Calculated properties

Sr3Al2O6 (tristrontium aluminate) (space group I4/mmm, No. 139), (105)-oriented surface, O termination above O, from the bulk band edges by DFT-HSE06 → valence band maximum below the vacuum level 5.4 eV
LiSr4Si4N8F (space group P4nc), (110) surface, ending in half a plane of N over Si, from the bulk band edges by DFT-r2SCAN → valence band maximum below the vacuum level 4.1 eV
PrB3O6 (space group C2/c), (010) surface, ending in 2 B over 2 O, from the bulk band edges by DFT-r2SCAN (remark: 4f levels left out) → valence band maximum below the vacuum level 7.5 eV
CaMo2O4 (space group Fd-3m, No. 227), (311)-oriented surface, 2 O (out of 3 O) termination above O, from the bulk band edges by DFT-HSE06 → valence band maximum below the vacuum level 4.0 eV
Ag2GeMgO4 (space group I-4, No. 82), (100)-oriented surface, O termination above O and Ag2MgGe, from the bulk band edges by DFT-r2SCAN → valence band maximum below the vacuum level 6.7 eV
Fe2B2O5 (iron pyroborate) (space group P-1, No. 2), (10-1)-oriented surface, O termination above Fe, B and 2 O, from the bulk band edges by DFT-HSE06 → valence band maximum below the vacuum level 5.2 eV
P2S6Ti (space group Fdd2, No. 43), (100)-oriented surface, a half layer of S termination above S, P, 2 S, Ti, a half layer of S and S, from the bulk band edges by DFT-HSE06 → valence band maximum below the vacuum level 7.2 eV
La2SiO5 (space group C2/c), (20-1) surface, ending in half a plane of O over O, from the bulk band edges by DFT-r2SCAN → valence band maximum below the vacuum level 6.2 eV